DFT results

formula; system; theory; remark; shortest axis of the pseudocubic unit cell [angstrom]; intermediate edge length of the pseudocubic cell [angstrom]; length of the longest pseudocubic cell edge [angstrom]
Hf0.5Zr0.5O2 (Pbcn, SG 60); 0% biaxial strain relative to the polar phase's (001) plane, lowest-energy orientation for this phase, one Hf16Zr16O64 SQS cell; DFT (PBEsol); not checked against measurements; 5.034; 5.242; 5.615
antipolar Pbca phase of HfO2; epitaxial constraint: polar phase (011), biaxial strain +1%, orientation chosen by lowest energy for this phase; DFT (PBEsol); not checked against measurements; 4.992; 5.055; 5.281